| Formula | Space group | System | Theory | Result |
|---|---|---|---|---|
| InAlSe3 | P6_3/mmc | - | PET-OMAD-S (machine-learned potential) | Hill-averaged shear modulus G_H 20.90 GPa; Young's modulus (Voigt–Reuss–Hill average) 56.74 GPa; stiffness matrix element C11 89.19 GPa; stiffness matrix element C12 71.42 GPa; stiffness matrix element C13 37.94 GPa; stiffness matrix element C33 124.4 GPa |
| Y3Sc2GaN6 | P3m1 | ε_biax = -1.6% in the (11-20) plane | GGA-PBEsol | a 3.264 angstrom; length of lattice vector c 15.62 angstrom; crystal density 5.804 g/cm³; mean nearest-neighbour distance 2.260 angstrom; minimum first-shell distance around N 2.145 angstrom; longest N bond length in the first coordination shell 2.382 angstrom |
| Sn6MgZnO8 | - | two-dimensional crystal | WC | theoretical energy gap 2.65 eV |
| In2PAs | P-4m2 | - | GGA-PBEsol | mean atomic volume 26.8 A^3/atom |
| TaNbN | Cm | +1.6% [100] uniaxial strain | r²SCAN | density of states within about 0.2 eV of the Fermi energy 0.347 states/eV per atom; strain energy per atom 3.730 meV atom⁻¹; applied uniaxial stress (σ > 0 for tension) 5.740 GPa |
| TiNbCl6 | Fm-3m | at 2 GPa | AM05 | theoretical energy gap 0.00 eV |
| MgZn4O5 | I-4m2 | - | rigid-ion Morse (force field) | mean atomic volume 11.7 A^3/atom |
| MgZnSi2As4 | I-4 | - | MACE-MPA-0 (machine-learned potential) | mean atomic volume 23.2 A^3/atom |
| Li4NH | I4_1/a | ε_biax = +1% in the (100) plane | PBE0@PBE | theoretical E_g^dir 4.056 eV |
| double perovskite Ba2ZnMoO6 | - | -2.25% (001) biaxial strain, out-of-plane dimension fixed | HSE06@PBE | theoretical E_g^dir 4.283 eV |
| Au2O in the cuprite structure | - | - | PBEsol0 | theoretical energy gap 1.95 eV |
| Sc2SeTe2 | P-6m2 | ε_biax = +2% in the (0001) plane | GGA-PBE | a 4.450 angstrom; length of lattice vector c 9.329 angstrom; crystal density 4.401 g/cm³; mean nearest-neighbour distance 2.831 angstrom; minimum first-shell distance around Sc 2.569 angstrom; longest Sc bond length in the first coordination shell 3.078 angstrom |